{"compound": "monoclinic hafnia", "space_group": "P2₁/c, #14", "system": "La-Nb pair (LaHf–NbHf), charge -1, spin 1/2, about C1 symmetry, nucleus: Hf with 7 O at 2.04 to 2.25 Å, 3.51 Å from the atom with the most spin", "method": "HSE", "site spin magnetisation (Voronoi-cell integration) [electrons]": 0.001, "integrated d spin density inside the atomic PAW sphere [electrons]": 0.001}
{"compound": "Ge DB with Ge_2O backbonding near the HfO₂/Ge(001) interface", "system": "0.4 Å into the Ge from interface 2, the lower (001) face of Ge against HfO2, total charge 0, reaction: among the atoms of Ge-H + HF, a step that breaks Ge-H, O-Hf, Hf-O, O-H and Hf-F and forms Ge-F, Hf-O and H-H", "method": "HISS", "remark": "one path at one site in one model; an end point may not be fully relaxed; may include a change elsewhere in the stack; the path dips below its start; not checked against measurements", "initial-state energy relative to the isolated neutral passivated site and gas-phase HF [eV]": -1.06}
{"compound": "TaN", "space_group": "P-6m2", "system": "cleavage through a sheet of interstitial C in the (10-10) plane, WC-type structure, 2.95 C per nm² or 1 per 4 primitive cells of the plane, neutral cell, cut between atomic planes 1.70 Å apart, with N outermost on one side and Ta on the other", "method": "RPBE on rescaled r²SCAN geometries", "remark": "not checked against measurements; may be of another magnetic state; the clean faces are a reconstruction, which may need heat to form", "E_seg per C atom (bulk → relaxed cleavage surface, negative values weaken cohesion) [eV]": -2.28, "change in relaxed work of separation ΔW_sep/W_sep,0 relative to the pure crystal [%]": -36.3, "relaxed work of separation W_sep (both surfaces combined) [J/m2]": 1.856}
{"compound": "SiO₂(101) (α-cristobalite, 4.9 single silanols/nm²)", "system": "band of the Si-O stretch of OH bonded to Hf and Si (one mode per cell) at the reacting site after the step Hf-O-H* + Ti(OMe)4 → Hf-O-Ti(OMe)3* + MeOH (earlier: HfCl4 binds at O-H and loses Cl as HCl, then H2O replaces the grafted group's Cl with OH, releasing HCl (three times)), cell covering 1.6 square nanometres", "method": "r²SCAN+rVV10", "remark": "not checked against measurements; the product may have lower forms", "IR intensity per cell with the field normal to the surface [km/mol]": 47}